Ag8In2Sn (C2/m) by DFT (r2SCAN) → shortest interatomic contact 2.885 angstrom
Sc6SiTe5 (C2/m) by DFT (r2SCAN) → shortest interatomic contact 2.621 angstrom
Fe5Rh (C2/m) by DFT (r2SCAN) → shortest interatomic contact 2.467 angstrom
SnTaNbO6 (Cm) by hybrid DFT (HSE06) → shortest interatomic contact 1.753 angstrom
NiCu (C2/m) by DFT-PBEsol → shortest interatomic contact 2.433 angstrom
YS2 (C2/m) by hybrid DFT (HSE06) → shortest interatomic contact 2.061 angstrom
InGa3N3As (Cm) by DFT (r2SCAN) → shortest interatomic contact 1.978 angstrom
CdHgZn3Te5 (Cm) by hybrid DFT (HSE06) → shortest interatomic contact 2.661 angstrom
CuWO4 (P21/c) by hybrid DFT (HSE06) (remark: not the ground state) → shortest interatomic contact 1.818 angstrom
MgCu2SiSe3Te (Cm) by hybrid DFT (HSE06) → shortest interatomic contact 2.296 angstrom
CdGeO3 (C2/c) by DFT (r2SCAN) → shortest interatomic contact 1.716 angstrom
TiMoTaC3 (C2/m) by DFT (r2SCAN) → shortest interatomic contact 2.172 angstrom
Hg3SSe2 (Cc) by DFT (r2SCAN) → shortest interatomic contact 2.568 angstrom
SrCa4S5 (C2/m) by hybrid DFT (HSE06) → shortest interatomic contact 2.827 angstrom
CdHgZn2Te4 (Cm) by hybrid DFT (HSE06) → shortest interatomic contact 2.654 angstrom
Sc3Hf2NbN6 (C2/m) by DFT (r2SCAN) → shortest interatomic contact 2.220 angstrom
NaNiO2 (P21/c) by DFT (r2SCAN) → shortest interatomic contact 1.902 angstrom
AuAgCuIn3 (C2/m) by DFT (r2SCAN) → shortest interatomic contact 2.638 angstrom
GaAsO4 (C2221), (110) surface plane, 10.0 Å thick film by DFT (r2SCAN) (remark: doubtful) → shortest interatomic contact 1.666 angstrom
La8AgGa2 (C2/m) by DFT (r2SCAN) → shortest interatomic contact 3.122 angstrom
In2Au2Sn (P21/m) by DFT (r2SCAN) → shortest interatomic contact 2.748 angstrom
ZrSnS4 (P21) by DFT (r2SCAN) → shortest interatomic contact 2.475 angstrom
Sr6SeTe5 (C2/m) by hybrid DFT (HSE06) → shortest interatomic contact 3.220 angstrom
CdSbO2Cl (P21/m) by DFT (r2SCAN) → shortest interatomic contact 1.989 angstrom
Zr2Te (C2/m) by DFT (r2SCAN) → shortest interatomic contact 2.922 angstrom
Ba2Zr3O8 (C2/m) by hybrid DFT (HSE06) → shortest interatomic contact 2.053 angstrom
V2Se3 (P21/m) by DFT-PBEsol → shortest interatomic contact 2.363 angstrom
AgOF (C2/m) by DFT (r2SCAN) → shortest interatomic contact 1.276 angstrom
SrCa5Se6 (C2/m) by hybrid DFT (HSE06) → shortest interatomic contact 2.937 angstrom
CsSnF2Br (Cm) by DFT-PBEsol → shortest interatomic contact 2.061 angstrom
Ca2PbSnO6 (P21/c) by hybrid DFT (HSE06) → shortest interatomic contact 2.060 angstrom
Pt2NiCuAl6 (Cm) by DFT (r2SCAN) → shortest interatomic contact 2.410 angstrom